Formula; System; Functional; Remark; Log10 of the equilibrium fractional coverage by the intact molecule, ignoring reactions (250 °C)
amorphous HfO2 with 6.7 OH/nm²; "tetrakis(dimethylamido)hafnium adsorbed on a full inhibitor layer of (3-aminopropyl)triethoxysilane (bound by APTES + H* → SiC7H18NO2* + C2H6O; 1.7 per nm²), less one molecule per cell,, surface cell area 1.19 nm², p = 10 Pa"; transition-state theory on r²SCAN+rVV10; "not checked against measurements; one patch of a glass that a learned potential made; the reference layer relaxed to a lower form; with estimated vibrations"; -4.4